DFT results

Calculations on the rubidium potassium tungsten sulfide RbK2WS4 (No. 121) with HSE06 (remark: doubtful: the cell and its end members may not have kept one structure) yield a ΔH_mix relative to K3WS4 (I-43m) and Rb3WS4 (I-43m) of 0.645 meV per atom.